WC predicts that Nb5Ge [P2/m] has a density of states within about 0.4 eV of the Fermi level of 0.868 states/eV per atom.